First-principles data

α-alumina [R-3c, no. 167], Cu substituting for Al (Cu_{Al}), charge +1, spin 1/2, about C1 symmetry, nucleus: Al with 6 O at 1.84 to 1.96 Å, 2.81 Å from the atom with the most spin by PBEsol on HSE06 geometries -> ²⁷Al quadrupolar coupling constant -1.80 MHz, Voronoi spin population of the atom -0.001 electrons